Relaxed structures from a DFT study of the reaction O-H* + O-Ta(OH)4* → (O)2Ta(OH)3* + H2O (condensation; following O-H* + TaCl5 → O-TaCl4* + HCl and then O-TaCl4* + H2O → O-TaCl3(OH)* + HCl and then O-TaCl3(OH)* + H2O → O-TaCl2(OH)2* + HCl and then O-TaCl2(OH)2* + H2O → O-TaCl(OH)3* + HCl and then O-TaCl(OH)3* + H2O → O-Ta(OH)4* + HCl; the grafted Ta is bonded to one O and two OH of the surface) on hydroxylated α-Al2O3(0001), with 15.3 bridging OH per nm²

They can include metastable forms, forms that only their symmetry keeps from distorting, and reference structures, such as a clean host or a free molecule. Many lattices were held, and may come from another functional. Learned potentials proposed many of the starting structures, and made any amorphous part.

A slab (49 Al, 1 Cl, 23 H, 87 O and 1 Ta atoms), relaxed in r2SCAN+rVV10 with the first 35 atoms held:
161
Lattice="12.5758 0 0 -6.2879 10.891 0 0 0 22.5" pbc="T T F"
Al 0.001 0 6
Al 8.085 1.556 6
Al 3.594 3.112 6
Al -0.897 4.668 6
Al 7.187 6.224 6
Al 2.696 7.78 6
Al -1.796 9.335 6
O 11.002 0.59 6.137
O 1.299 1.069 6.137
O 3.871 1.453 6.137
O 6.511 2.146 6.137
O 9.383 2.625 6.137
O -0.621 3.009 6.137
O 2.019 3.702 6.137
O 4.892 4.181 6.137
O 7.464 4.565 6.137
O -2.472 5.258 6.137
O 0.401 5.737 6.137
O 2.972 6.121 6.137
O 5.612 6.814 6.137
O -4.091 7.293 6.137
O -1.519 7.677 6.137
O 1.121 8.369 6.137
O 3.994 8.848 6.137
O 6.565 9.233 6.137
O -3.37 9.925 6.137
O -0.498 10.404 6.137
O 2.074 10.788 6.137
Al 5.39 1.038 7.002
Al 0.899 2.594 7.002
Al 8.984 4.149 7.002
Al 4.492 5.705 7.002
Al 0.001 7.261 7.002
Al -4.49 8.817 7.002
Al 3.594 10.373 7.002
Al 2.694 0.517 7.279
Al 10.779 2.074 7.281
Al 6.291 3.63 7.28
Al 1.795 5.187 7.273
Al -2.695 6.743 7.279
Al 5.393 8.299 7.28
Al 0.898 9.857 7.279
O 4.277 0.07 8.281
O 6.788 0.561 8.281
O 9.599 0.932 8.28
O -0.215 1.619 8.281
O 2.296 2.113 8.272
O 5.11 2.49 8.279
O 7.87 3.177 8.283
O 10.381 3.667 8.279
O 0.612 4.042 8.275
O 3.379 4.734 8.275
O 5.889 5.225 8.279
O 8.702 5.596 8.28
O -1.119 6.293 8.272
O 1.396 6.786 8.272
O 4.21 7.155 8.273
O 6.973 7.843 8.279
O -3.093 8.339 8.275
O -0.285 8.714 8.279
O 2.478 9.405 8.279
O 4.991 9.893 8.278
O -4.773 10.264 8.276
Al 3.596 3.106 9.135
Al -0.906 4.668 9.146
Al 2.696 7.784 9.137
Al 8.089 1.556 9.159
Al 7.194 6.221 9.155
Al -1.803 9.339 9.155
Al -6.282 10.882 9.156
Al 5.39 1.037 9.616
Al 0.89 2.574 9.602
Al 8.981 4.148 9.622
Al 4.504 5.709 9.597
Al -0.019 7.281 9.595
Al -4.487 8.813 9.613
Al 3.597 10.377 9.612
O 2.201 3.599 10.435
O 0.197 5.637 10.418
O 2.966 6.345 10.432
O 8.365 0.124 10.464
O 11.191 0.474 10.468
O 1.117 0.951 10.458
O 3.863 1.68 10.459
O 6.69 2.037 10.477
O 9.203 2.52 10.477
O -0.607 3.229 10.475
O 4.686 4.085 10.479
O 7.454 4.784 10.467
O -2.279 5.138 10.475
O 5.802 6.702 10.455
O 8.304 7.18 10.467
O -1.527 7.903 10.459
O 1.307 8.255 10.467
O 3.812 8.735 10.458
O 6.568 9.449 10.463
O -3.181 9.812 10.466
O -0.677 10.295 10.467
Al 1.763 5.201 11.227
Al 2.7 0.508 11.412
Al 10.792 2.062 11.416
Al 6.281 3.63 11.415
Al -2.691 6.732 11.406
Al 5.403 8.29 11.398
Al 0.912 9.862 11.389
Al 12.559 0.002 11.724
Al 8.069 1.584 11.731
Al 3.561 3.123 11.691
Al -0.894 4.654 11.728
Al 7.16 6.238 11.721
Al 2.709 7.808 11.705
Al -1.801 9.343 11.721
O 2.409 2.026 12.547
O 4.222 7.291 12.524
O 6.937 0.443 12.601
O 9.603 1.099 12.582
O -0.411 1.514 12.625
O 5.072 2.692 12.584
O 7.651 3.099 12.634
O -1.987 3.527 12.638
O 0.687 4.352 12.618
O 3.111 4.723 12.6
O 6.01 5.123 12.599
O 8.686 5.755 12.571
O -1.326 6.179 12.554
O 1.561 6.657 12.592
H 0.685 7.098 12.609
O 6.765 7.759 12.623
O -2.944 8.221 12.599
H 7.515 8.379 12.65
O -0.247 8.853 12.569
O 2.278 9.307 12.623
O 5.13 9.764 12.59
O -4.764 10.432 12.576
O -2.215 10.862 12.623
H 4.809 0.604 12.676
H 0.357 2.107 12.677
H 8.392 3.73 12.67
H 3.873 5.344 12.657
H 3.034 9.921 12.669
H -0.967 6.407 13.428
H 7.3 0.188 13.454
H 9.774 1.377 13.484
H 2.604 2.003 13.493
H 5.156 2.926 13.511
H -1.591 3.293 13.488
H 6.336 4.869 13.467
H 8.837 5.978 13.49
H 4.341 7.285 13.477
H -2.653 8.026 13.492
H -0.104 9.114 13.481
H 5.449 9.482 13.452
H -4.603 10.707 13.48
Ta 1.592 5.01 14.197
O 0.218 6.353 14.762
O 2.721 3.551 14.864
O 2.906 6.255 14.952
H 2.565 7.157 14.956
H -0.292 6.029 15.513
Cl 0.02 3.702 15.633
H 2.417 3.171 15.695

A slab (49 Al, 1 Cl, 23 H, 87 O and 1 Ta atoms), relaxed in r2SCAN+rVV10 with the first 35 atoms held:
161
Lattice="12.5758 0 0 -6.2879 10.891 0 0 0 22.5" pbc="T T F"
Al 0.001 0 6
Al 8.085 1.556 6
Al 3.594 3.112 6
Al -0.897 4.668 6
Al 7.187 6.224 6
Al 2.696 7.78 6
Al -1.796 9.335 6
O 11.002 0.59 6.137
O 1.299 1.069 6.137
O 3.871 1.453 6.137
O 6.511 2.146 6.137
O 9.383 2.625 6.137
O -0.621 3.009 6.137
O 2.019 3.702 6.137
O 4.892 4.181 6.137
O 7.464 4.565 6.137
O -2.472 5.258 6.137
O 0.401 5.737 6.137
O 2.972 6.121 6.137
O 5.612 6.814 6.137
O -4.091 7.293 6.137
O -1.519 7.677 6.137
O 1.121 8.369 6.137
O 3.994 8.848 6.137
O 6.565 9.233 6.137
O -3.37 9.925 6.137
O -0.498 10.404 6.137
O 2.074 10.788 6.137
Al 5.39 1.038 7.002
Al 0.899 2.594 7.002
Al 8.984 4.149 7.002
Al 4.492 5.705 7.002
Al 0.001 7.261 7.002
Al -4.49 8.817 7.002
Al 3.594 10.373 7.002
Al 2.694 0.517 7.279
Al 10.779 2.073 7.28
Al 6.291 3.631 7.28
Al 1.796 5.187 7.274
Al -2.696 6.743 7.279
Al 5.393 8.299 7.28
Al 0.898 9.857 7.279
O 4.277 0.07 8.28
O 6.788 0.562 8.28
O 9.599 0.933 8.279
O -0.215 1.62 8.28
O 2.296 2.113 8.272
O 5.11 2.49 8.279
O 7.87 3.178 8.283
O 10.381 3.669 8.28
O 0.613 4.043 8.274
O 3.379 4.733 8.275
O 5.89 5.224 8.279
O 8.702 5.597 8.281
O -1.119 6.293 8.274
O 1.397 6.786 8.274
O 4.209 7.154 8.273
O 6.973 7.843 8.278
O -3.093 8.338 8.276
O -0.285 8.714 8.28
O 2.476 9.404 8.28
O 4.991 9.893 8.277
O -4.773 10.264 8.275
Al 3.596 3.106 9.137
Al -0.904 4.667 9.142
Al 2.697 7.784 9.141
Al 8.088 1.556 9.157
Al 7.192 6.222 9.155
Al -1.803 9.34 9.153
Al -6.283 10.883 9.155
Al 5.39 1.039 9.615
Al 0.891 2.573 9.601
Al 8.979 4.15 9.621
Al 4.504 5.707 9.599
Al -0.018 7.279 9.596
Al -4.489 8.813 9.613
Al 3.596 10.375 9.611
O 2.202 3.601 10.433
O 0.199 5.636 10.423
O 2.968 6.342 10.437
O 8.365 0.126 10.461
O 11.189 0.474 10.466
O 1.115 0.949 10.455
O 3.863 1.678 10.457
O 6.691 2.037 10.477
O 9.205 2.523 10.477
O -0.61 3.229 10.47
O 4.686 4.083 10.481
O 7.455 4.785 10.469
O -2.282 5.141 10.479
O 5.802 6.702 10.454
O 8.304 7.18 10.467
O -1.525 7.903 10.464
O 1.303 8.25 10.475
O 3.809 8.734 10.453
O 6.565 9.448 10.462
O -3.181 9.812 10.464
O -0.675 10.297 10.465
Al 1.771 5.198 11.235
Al 2.697 0.508 11.413
Al 10.793 2.061 11.411
Al 6.282 3.63 11.418
Al -2.695 6.737 11.41
Al 5.398 8.288 11.4
Al 0.914 9.863 11.386
Al 8.071 1.586 11.729
Al 3.562 3.118 11.695
Al -0.906 4.657 11.717
Al 7.157 6.239 11.722
Al 2.708 7.804 11.712
Al -1.801 9.345 11.716
Al 6.27 10.889 11.722
O 2.405 2.02 12.533
O 4.222 7.296 12.524
O 6.948 0.443 12.611
O 9.606 1.103 12.579
O -0.406 1.516 12.622
O 5.077 2.682 12.581
O 7.652 3.099 12.635
O -1.977 3.526 12.649
O 0.675 4.338 12.596
O 3.103 4.692 12.63
O 6.007 5.121 12.595
O 8.686 5.759 12.578
O -1.314 6.186 12.557
O 1.571 6.641 12.608
H 0.688 7.063 12.606
O 6.765 7.76 12.621
O -2.943 8.224 12.599
H 7.511 8.384 12.647
O -0.254 8.872 12.591
O 2.276 9.311 12.613
O 5.125 9.766 12.588
O -4.766 10.428 12.574
O -2.216 10.86 12.622
H 4.797 0.614 12.677
H 0.372 2.099 12.651
H 8.389 3.734 12.677
H 3.862 5.314 12.697
H 3.038 9.916 12.667
H 7.353 0.182 13.443
H 9.771 1.384 13.481
H 2.536 2.054 13.493
H 5.172 2.898 13.511
H -1.535 3.267 13.468
H 6.311 4.884 13.476
H 8.814 6.008 13.494
H -1.02 6.399 13.457
H 4.303 7.361 13.482
H -2.656 8.042 13.496
H -0.151 9.269 13.459
H 5.434 9.487 13.455
H -4.599 10.706 13.476
Ta 1.493 4.946 14.211
O 2.537 3.4 14.849
O 0.211 6.368 14.849
H 0.658 7.22 14.905
O 0.172 3.976 15.285
Cl 3.162 6.352 15.321
H 2.173 3.055 15.672
H -0.467 4.599 15.65

A slab (49 Al, 1 Cl, 23 H, 87 O and 1 Ta atoms), relaxed in r2SCAN+rVV10 with the first 35 atoms held:
161
Lattice="12.5758 0 0 -6.2879 10.891 0 0 0 22.5" pbc="T T F"
Al 0.001 0 6
Al 8.085 1.556 6
Al 3.594 3.112 6
Al -0.897 4.668 6
Al 7.187 6.224 6
Al 2.696 7.78 6
Al -1.796 9.335 6
O 11.002 0.59 6.137
O 1.299 1.069 6.137
O 3.871 1.453 6.137
O 6.511 2.146 6.137
O 9.383 2.625 6.137
O -0.621 3.009 6.137
O 2.019 3.702 6.137
O 4.892 4.181 6.137
O 7.464 4.565 6.137
O -2.472 5.258 6.137
O 0.401 5.737 6.137
O 2.972 6.121 6.137
O 5.612 6.814 6.137
O -4.091 7.293 6.137
O -1.519 7.677 6.137
O 1.121 8.369 6.137
O 3.994 8.848 6.137
O 6.565 9.233 6.137
O -3.37 9.925 6.137
O -0.498 10.404 6.137
O 2.074 10.788 6.137
Al 5.39 1.038 7.002
Al 0.899 2.594 7.002
Al 8.984 4.149 7.002
Al 4.492 5.705 7.002
Al 0.001 7.261 7.002
Al -4.49 8.817 7.002
Al 3.594 10.373 7.002
Al 2.695 0.518 7.28
Al 10.779 2.074 7.28
Al 6.29 3.63 7.28
Al 1.796 5.187 7.274
Al -2.696 6.742 7.278
Al 5.393 8.299 7.28
Al 0.899 9.857 7.279
O 4.279 0.068 8.284
O 6.788 0.558 8.282
O 9.599 0.932 8.279
O -0.214 1.623 8.281
O 2.296 2.113 8.271
O 5.109 2.488 8.28
O 7.869 3.175 8.282
O 10.38 3.666 8.275
O 0.612 4.047 8.277
O 3.379 4.734 8.276
O 5.888 5.224 8.277
O 8.699 5.596 8.276
O -1.117 6.294 8.274
O 1.398 6.786 8.276
O 4.209 7.154 8.273
O 6.972 7.846 8.275
O -3.092 8.338 8.276
O -0.284 8.714 8.283
O 2.478 9.404 8.28
O 4.993 9.897 8.278
O -4.772 10.266 8.276
Al 3.596 3.105 9.137
Al -0.91 4.666 9.145
Al 2.699 7.786 9.141
Al 8.089 1.554 9.158
Al 7.19 6.222 9.151
Al -1.804 9.337 9.155
Al -6.281 10.889 9.158
Al 5.39 1.033 9.618
Al 0.89 2.579 9.604
Al 8.975 4.144 9.616
Al 4.504 5.706 9.599
Al -0.013 7.282 9.594
Al -4.492 8.818 9.609
Al 3.603 10.38 9.613
O 2.205 3.601 10.429
O 0.196 5.656 10.44
O 2.969 6.343 10.442
O 5.802 6.704 10.449
O 8.369 0.123 10.463
O 11.191 0.483 10.472
O 1.117 0.956 10.459
O 3.864 1.676 10.463
O 6.694 2.029 10.474
O 9.203 2.522 10.479
O -0.608 3.241 10.473
O 4.688 4.08 10.478
O 7.448 4.782 10.459
O -2.285 5.138 10.456
O 8.293 7.179 10.452
O -1.525 7.898 10.466
O 1.311 8.245 10.48
O 3.819 8.736 10.451
O 6.57 9.457 10.461
O -3.179 9.812 10.463
O -0.672 10.286 10.478
Al 1.774 5.198 11.237
Al 2.699 0.509 11.419
Al 10.794 2.079 11.424
Al 6.285 3.626 11.405
Al -2.722 6.725 11.375
Al 5.414 8.299 11.399
Al 0.923 9.852 11.383
Al 12.559 0.013 11.728
Al 8.069 1.576 11.731
Al 3.564 3.118 11.698
Al -0.904 4.69 11.724
Al 7.146 6.236 11.721
Al 2.742 7.802 11.711
Al -1.808 9.338 11.72
O 2.412 2.024 12.545
O 8.678 5.74 12.542
O 4.254 7.309 12.52
O 6.944 0.42 12.609
O 9.607 1.114 12.588
O -0.404 1.533 12.629
H 0.368 2.123 12.643
O 5.088 2.67 12.569
O 7.645 3.091 12.632
O -1.983 3.556 12.636
O 0.688 4.37 12.576
O 3.108 4.689 12.615
O 5.999 5.116 12.587
O -1.411 6.178 12.612
O 6.777 7.764 12.614
O -2.964 8.221 12.578
H 7.538 8.371 12.641
O -0.257 8.807 12.602
O 2.28 9.306 12.605
O 5.132 9.777 12.589
O -4.764 10.438 12.576
O -2.21 10.852 12.627
H 4.808 0.601 12.676
H 8.383 3.725 12.666
H 3.872 5.303 12.691
O 1.643 6.66 12.673
H 3.036 9.918 12.673
H 0.87 7.231 12.831
H -0.824 6.896 12.863
H 7.336 0.156 13.447
H 9.765 1.405 13.488
H 2.507 2.061 13.51
H 5.26 2.856 13.492
H -1.579 3.385 13.499
H 6.291 4.9 13.476
H 8.907 5.904 13.457
H 4.344 7.316 13.479
H -2.716 7.992 13.476
H -0.132 9.139 13.497
H 5.437 9.489 13.454
H -4.591 10.701 13.481
Ta 1.486 4.969 14.214
O 0.448 6.477 14.879
O 2.386 3.341 14.951
O 0.014 4.048 15.143
H 3.251 3.55 15.319
Cl 3.439 6.051 15.307
H 0.326 3.201 15.481
H -0.152 6.206 15.582

A slab (49 Al, 1 Cl, 23 H, 87 O and 1 Ta atoms), relaxed in r2SCAN+rVV10 with the first 35 atoms held:
161
Lattice="12.5758 0 0 -6.2879 10.891 0 0 0 22.5" pbc="T T F"
Al 0.001 0 6
Al 8.085 1.556 6
Al 3.594 3.112 6
Al -0.897 4.668 6
Al 7.187 6.224 6
Al 2.696 7.78 6
Al -1.796 9.335 6
O 11.002 0.59 6.137
O 1.299 1.069 6.137
O 3.871 1.453 6.137
O 6.511 2.146 6.137
O 9.383 2.625 6.137
O -0.621 3.009 6.137
O 2.019 3.702 6.137
O 4.892 4.181 6.137
O 7.464 4.565 6.137
O -2.472 5.258 6.137
O 0.401 5.737 6.137
O 2.972 6.121 6.137
O 5.612 6.814 6.137
O -4.091 7.293 6.137
O -1.519 7.677 6.137
O 1.121 8.369 6.137
O 3.994 8.848 6.137
O 6.565 9.233 6.137
O -3.37 9.925 6.137
O -0.498 10.404 6.137
O 2.074 10.788 6.137
Al 5.39 1.038 7.002
Al 0.899 2.594 7.002
Al 8.984 4.149 7.002
Al 4.492 5.705 7.002
Al 0.001 7.261 7.002
Al -4.49 8.817 7.002
Al 3.594 10.373 7.002
Al 2.695 0.517 7.279
Al 10.779 2.074 7.281
Al 6.291 3.63 7.279
Al 1.796 5.187 7.273
Al -2.695 6.743 7.279
Al 5.393 8.299 7.279
Al 0.898 9.857 7.279
O 4.277 0.07 8.281
O 6.788 0.562 8.281
O 9.599 0.932 8.279
O -0.215 1.619 8.281
O 2.296 2.113 8.272
O 5.109 2.491 8.279
O 7.87 3.177 8.283
O 10.381 3.668 8.279
O 0.612 4.042 8.274
O 3.379 4.734 8.275
O 5.889 5.225 8.279
O 8.702 5.596 8.28
O -1.119 6.293 8.272
O 1.397 6.786 8.272
O 4.21 7.155 8.273
O 6.974 7.843 8.278
O -3.093 8.339 8.276
O -0.285 8.714 8.279
O 2.478 9.404 8.279
O 4.991 9.893 8.278
O -4.773 10.264 8.275
Al 3.597 3.106 9.135
Al -0.906 4.668 9.145
Al 2.696 7.784 9.138
Al 8.088 1.557 9.158
Al 7.194 6.222 9.155
Al -1.803 9.339 9.155
Al -6.282 10.883 9.155
Al 5.39 1.037 9.616
Al 0.89 2.573 9.602
Al 8.981 4.149 9.621
Al 4.504 5.709 9.597
Al -0.019 7.281 9.595
Al -4.487 8.813 9.613
Al 3.597 10.376 9.612
O 2.201 3.599 10.435
O 0.198 5.636 10.418
O 2.967 6.345 10.433
O 8.365 0.124 10.464
O 11.191 0.474 10.467
O 1.118 0.951 10.457
O 3.864 1.68 10.459
O 6.69 2.038 10.477
O 9.204 2.52 10.476
O -0.607 3.229 10.474
O 4.686 4.086 10.479
O 7.455 4.785 10.467
O -2.279 5.138 10.474
O 5.803 6.702 10.455
O 8.304 7.18 10.467
O -1.527 7.904 10.459
O 1.307 8.255 10.468
O 3.812 8.734 10.458
O 6.568 9.449 10.462
O -3.181 9.813 10.466
O -0.677 10.295 10.467
Al 1.763 5.201 11.228
Al 2.7 0.508 11.411
Al 10.792 2.062 11.415
Al 6.281 3.63 11.415
Al -2.69 6.732 11.406
Al 5.403 8.289 11.397
Al 0.912 9.862 11.39
Al 12.56 0.002 11.723
Al 8.07 1.585 11.731
Al 3.561 3.123 11.691
Al -0.894 4.654 11.726
Al 7.161 6.238 11.72
Al 2.708 7.807 11.706
Al -1.8 9.344 11.721
O 2.409 2.026 12.547
O 4.222 7.29 12.525
O 6.937 0.444 12.601
O 9.604 1.099 12.581
O -0.411 1.514 12.624
O 5.072 2.693 12.585
O 7.652 3.1 12.633
O -1.987 3.527 12.638
O 0.686 4.349 12.618
O 3.111 4.722 12.602
O 6.011 5.123 12.599
O 8.687 5.756 12.572
O -1.321 6.182 12.55
O 1.56 6.655 12.595
H 0.682 7.09 12.61
O 6.765 7.759 12.623
O -2.943 8.221 12.599
O -0.246 8.856 12.568
O 2.279 9.308 12.623
O 5.129 9.764 12.589
O -4.764 10.432 12.575
O -2.215 10.862 12.623
H 4.809 0.605 12.676
H 0.358 2.107 12.676
H 8.393 3.73 12.67
H 3.871 5.345 12.659
H 7.514 8.381 12.65
H 3.035 9.922 12.668
H -0.976 6.393 13.435
H 7.299 0.189 13.454
H 9.775 1.376 13.483
H 2.603 2.004 13.492
H 5.155 2.928 13.511
H -1.589 3.291 13.487
H 6.34 4.868 13.466
H 8.833 5.986 13.49
H 4.347 7.291 13.477
H -2.651 8.028 13.492
H -0.104 9.115 13.481
H 5.45 9.486 13.452
H -4.604 10.71 13.479
Ta 1.59 5.002 14.199
O 0.207 6.337 14.762
O 2.722 3.543 14.862
O 2.897 6.246 14.962
H 2.566 7.152 14.96
H -0.297 6.017 15.519
Cl 0.024 3.688 15.636
H 2.414 3.158 15.69

A slab (49 Al, 24 H, 88 O and 1 Ta atoms), relaxed in r2SCAN+rVV10 with the first 35 atoms held:
162
Lattice="12.5758 0 0 -6.2879 10.891 0 0 0 22.5" pbc="T T F"
Al 0.001 0 6
Al 8.085 1.556 6
Al 3.594 3.112 6
Al -0.897 4.668 6
Al 7.187 6.224 6
Al 2.696 7.78 6
Al -1.796 9.335 6
O 11.002 0.59 6.137
O 1.299 1.069 6.137
O 3.871 1.453 6.137
O 6.511 2.146 6.137
O 9.383 2.625 6.137
O -0.621 3.009 6.137
O 2.019 3.702 6.137
O 4.892 4.181 6.137
O 7.464 4.565 6.137
O -2.472 5.258 6.137
O 0.401 5.737 6.137
O 2.972 6.121 6.137
O 5.612 6.814 6.137
O -4.091 7.293 6.137
O -1.519 7.677 6.137
O 1.121 8.369 6.137
O 3.994 8.848 6.137
O 6.565 9.233 6.137
O -3.37 9.925 6.137
O -0.498 10.404 6.137
O 2.074 10.788 6.137
Al 5.39 1.038 7.002
Al 0.899 2.594 7.002
Al 8.984 4.149 7.002
Al 4.492 5.705 7.002
Al 0.001 7.261 7.002
Al -4.49 8.817 7.002
Al 3.594 10.373 7.002
Al 2.694 0.517 7.279
Al 10.78 2.073 7.281
Al 6.291 3.63 7.279
Al 1.796 5.187 7.274
Al -2.695 6.743 7.278
Al 5.393 8.299 7.28
Al 0.898 9.857 7.279
O 4.277 0.07 8.282
O 6.789 0.561 8.28
O 9.6 0.932 8.28
O -0.215 1.618 8.281
O 2.296 2.112 8.272
O 5.109 2.49 8.28
O 7.871 3.177 8.283
O 10.38 3.668 8.278
O 0.613 4.041 8.272
O 3.379 4.734 8.276
O 5.889 5.225 8.279
O 8.702 5.597 8.279
O -1.12 6.294 8.27
O 1.397 6.787 8.271
O 4.209 7.155 8.275
O 6.973 7.844 8.279
O -3.094 8.339 8.276
O -0.285 8.715 8.279
O 2.479 9.404 8.28
O 4.992 9.892 8.279
O -4.773 10.265 8.276
Al 3.595 3.106 9.138
Al -0.904 4.668 9.141
Al 2.695 7.783 9.141
Al 8.089 1.556 9.157
Al 7.193 6.222 9.153
Al -1.803 9.339 9.155
Al -6.282 10.883 9.156
Al 5.39 1.037 9.616
Al 0.89 2.575 9.602
Al 8.982 4.148 9.618
Al 4.501 5.709 9.598
Al -0.018 7.28 9.594
Al -4.487 8.815 9.614
Al 3.598 10.375 9.612
O 2.204 3.597 10.433
O 0.197 5.638 10.412
O 2.965 6.344 10.437
O 8.367 0.124 10.464
O 11.191 0.473 10.471
O 1.118 0.953 10.462
O 3.865 1.681 10.462
O 6.694 2.036 10.473
O 9.204 2.521 10.477
O -0.613 3.227 10.466
O 4.689 4.086 10.479
O 7.456 4.786 10.464
O -2.281 5.14 10.471
O 5.801 6.702 10.458
O 8.302 7.181 10.467
O -1.528 7.904 10.457
O 1.307 8.254 10.467
O 3.812 8.733 10.462
O 6.568 9.45 10.465
O -3.181 9.814 10.467
O -0.676 10.296 10.467
Al 1.761 5.197 11.236
Al 2.703 0.511 11.415
Al 10.793 2.063 11.415
Al 6.285 3.631 11.401
Al -2.692 6.733 11.403
Al 5.4 8.29 11.399
Al 0.912 9.861 11.387
Al 12.562 0.003 11.725
Al 8.071 1.582 11.728
Al 3.561 3.13 11.699
Al -0.9 4.656 11.717
Al 7.159 6.24 11.719
Al 2.704 7.8 11.713
Al -1.801 9.342 11.72
O 4.22 7.289 12.532
O 6.941 0.442 12.605
O 9.605 1.101 12.583
O -0.405 1.519 12.629
O 2.418 2.028 12.563
O 5.086 2.682 12.568
O 7.652 3.099 12.633
O -1.985 3.528 12.64
O 0.681 4.338 12.575
O 3.104 4.712 12.607
O 6.018 5.117 12.602
O 8.684 5.755 12.571
O -1.33 6.177 12.552
O 1.554 6.655 12.606
H 0.685 7.108 12.611
O 6.765 7.76 12.625
O -2.942 8.22 12.602
H 7.515 8.379 12.649
O -0.245 8.852 12.564
O 2.279 9.309 12.62
O 5.132 9.765 12.595
O -4.761 10.433 12.577
O -2.212 10.86 12.625
H 4.816 0.597 12.671
H 0.363 2.114 12.656
H 8.395 3.728 12.667
H 3.85 5.347 12.671
H 3.038 9.919 12.665
H 7.321 0.166 13.444
H 6.386 4.85 13.449
H -0.967 6.417 13.423
H 5.464 9.476 13.449
H 9.769 1.401 13.479
H 2.608 2.002 13.51
H 5.241 2.871 13.493
H -1.561 3.315 13.482
H 8.836 5.996 13.485
H 4.336 7.294 13.485
H -2.634 8.019 13.488
H -0.098 9.091 13.482
H -4.593 10.706 13.481
Ta 1.5 4.983 14.209
O 0.198 6.411 14.768
O 2.581 3.494 14.978
O 2.915 6.113 15.024
H 2.611 7.018 15.153
H 3.417 3.824 15.321
O 0.147 4.002 15.268
H -0.299 6.063 15.517
H 0.541 3.211 15.651

A slab (49 Al, 24 H, 88 O and 1 Ta atoms), relaxed in r2SCAN+rVV10 with the first 35 atoms held:
162
Lattice="12.5758 0 0 -6.2879 10.891 0 0 0 22.5" pbc="T T F"
Al 0.001 0 6
Al 8.085 1.556 6
Al 3.594 3.112 6
Al -0.897 4.668 6
Al 7.187 6.224 6
Al 2.696 7.78 6
Al -1.796 9.335 6
O 11.002 0.59 6.137
O 1.299 1.069 6.137
O 3.871 1.453 6.137
O 6.511 2.146 6.137
O 9.383 2.625 6.137
O -0.621 3.009 6.137
O 2.019 3.702 6.137
O 4.892 4.181 6.137
O 7.464 4.565 6.137
O -2.472 5.258 6.137
O 0.401 5.737 6.137
O 2.972 6.121 6.137
O 5.612 6.814 6.137
O -4.091 7.293 6.137
O -1.519 7.677 6.137
O 1.121 8.369 6.137
O 3.994 8.848 6.137
O 6.565 9.233 6.137
O -3.37 9.925 6.137
O -0.498 10.404 6.137
O 2.074 10.788 6.137
Al 5.39 1.038 7.002
Al 0.899 2.594 7.002
Al 8.984 4.149 7.002
Al 4.492 5.705 7.002
Al 0.001 7.261 7.002
Al -4.49 8.817 7.002
Al 3.594 10.373 7.002
Al 2.694 0.517 7.279
Al 10.78 2.074 7.281
Al 6.291 3.631 7.28
Al 1.796 5.187 7.273
Al -2.695 6.743 7.279
Al 5.393 8.299 7.28
Al 0.898 9.857 7.278
O 4.277 0.07 8.28
O 6.788 0.562 8.279
O 9.6 0.932 8.278
O -0.215 1.619 8.281
O 2.296 2.112 8.271
O 5.109 2.49 8.279
O 7.87 3.178 8.283
O 10.381 3.669 8.281
O 0.612 4.042 8.273
O 3.38 4.733 8.273
O 5.89 5.225 8.28
O 8.703 5.597 8.282
O -1.119 6.293 8.274
O 1.396 6.786 8.271
O 4.21 7.155 8.273
O 6.973 7.843 8.28
O -3.093 8.338 8.277
O -0.286 8.714 8.279
O 2.478 9.404 8.28
O 4.991 9.892 8.278
O -4.774 10.263 8.276
Al 3.595 3.107 9.134
Al -0.903 4.668 9.147
Al 2.696 7.782 9.139
Al 8.089 1.557 9.155
Al 7.193 6.222 9.157
Al -1.803 9.339 9.153
Al -6.283 10.882 9.156
Al 5.389 1.039 9.614
Al 0.891 2.574 9.601
Al 8.982 4.151 9.621
Al 4.502 5.708 9.598
Al -0.018 7.279 9.595
Al -4.49 8.813 9.616
Al 3.597 10.374 9.611
O 2.203 3.598 10.429
O 0.2 5.637 10.421
O 2.965 6.343 10.431
O 8.365 0.127 10.459
O 11.19 0.474 10.467
O 1.116 0.95 10.458
O 3.863 1.678 10.457
O 6.692 2.038 10.476
O 9.204 2.522 10.475
O -0.607 3.229 10.472
O 4.69 4.084 10.476
O 7.456 4.786 10.468
O -2.278 5.139 10.481
O 5.799 6.701 10.464
O 8.304 7.18 10.47
O -1.525 7.904 10.464
O 1.302 8.254 10.469
O 3.811 8.734 10.458
O 6.565 9.448 10.467
O -3.182 9.813 10.466
O -0.677 10.298 10.464
Al 1.768 5.194 11.238
Al 2.699 0.51 11.414
Al 10.793 2.063 11.408
Al 6.282 3.63 11.41
Al -2.69 6.733 11.411
Al 5.396 8.287 11.413
Al 0.912 9.864 11.382
Al 12.559 0.001 11.723
Al 8.069 1.586 11.725
Al 3.563 3.121 11.689
Al -0.891 4.657 11.729
Al 7.159 6.241 11.723
Al 2.704 7.806 11.706
Al -1.804 9.345 11.716
O 2.41 2.026 12.544
O 4.209 7.295 12.538
O 6.947 0.444 12.61
O 9.605 1.1 12.574
O -0.407 1.519 12.624
O 5.079 2.683 12.576
O 7.655 3.101 12.632
O -1.981 3.525 12.646
O 0.683 4.35 12.609
O 3.114 4.7 12.599
O 6.018 5.117 12.606
O 8.687 5.757 12.578
O -1.316 6.185 12.563
O 1.571 6.652 12.595
H 0.682 7.061 12.592
O 6.767 7.76 12.628
O -2.942 8.222 12.602
O -0.255 8.874 12.588
O 2.274 9.314 12.611
O 5.128 9.769 12.594
O -4.764 10.432 12.577
O -2.215 10.862 12.623
H 4.802 0.613 12.673
H 0.367 2.107 12.658
H 8.397 3.73 12.666
H 3.865 5.331 12.664
H 7.515 8.383 12.65
H 3.036 9.919 12.66
H 7.359 0.176 13.437
H 9.766 1.376 13.478
H 2.585 2.044 13.496
H 5.161 2.907 13.505
H -1.542 3.253 13.461
H 6.383 4.841 13.451
H 8.828 6.008 13.492
H -0.992 6.399 13.455
H 4.215 7.33 13.501
H -2.637 8.03 13.491
H -0.154 9.273 13.456
H 5.448 9.487 13.455
H -4.598 10.715 13.478
Ta 1.56 4.996 14.216
O 0.218 6.391 14.826
O 2.694 3.497 14.884
O 2.94 6.234 14.938
H 0.655 7.25 14.853
O 0.347 4.009 15.411
H 3.568 5.757 15.489
H 2.266 3.108 15.655
H -0.321 4.609 15.763
